Computed values

Task: estimate the SCAN result for orthorhombic Sr₃ZrSn₂O₉ [Cmmm] (under biaxial strain of -1% in the (010) plane).
Answer: hole effective mass mh* harmonically averaged over directions 1.149 m_0